DFT results

LAK on r2SCAN geometries run on InGaZnO4 (R3m) doped with bromine to 7.7×10²⁰ atoms/cm³ (1.56% of the oxygen sites), separate Ga and Zn layers, neutral dopants (periodic supercell), site neighbored by 1 Ga and 3 Zn, pristine r2SCAN lattice, spin-orbit coupling excluded (remark: not checked against measurements) finished: electron Fermi energy (EF − Ec) from the unperturbed host band structure at the same carrier concentration = 0.971 eV, electronic density of states at EF from the undoped band structure, rigidly filled with the same number of conduction electrons = 1.5e+21 per eV per cm³